Simulation summary

Compound	System	Method	Remark	Initial-state part of the Hf 4f shift (relative to the mean line inside the monoclinic HfO2 without the defect) [eV]
m-HfO2(001)/a-SiO2 heterostructure	Hf atom (bonded to 4 O at 1.95 to 2.24 Å and 1 Hf at 3.16 Å; 1.7 Å from the defect's centre; 1.0 Å into the monoclinic HfO2 from the interface) at an O vacancy (charge -1; spin moment 1 μB; 0.8 Å into the monoclinic HfO2 from the interface) in a stack	PBEsol ΔSCF on HSE06 geometries	atoms' shifts narrowly missed their lab check; one small model of the interface; the frozen core made Hf's shifts 21% too large in test molecules	-0.82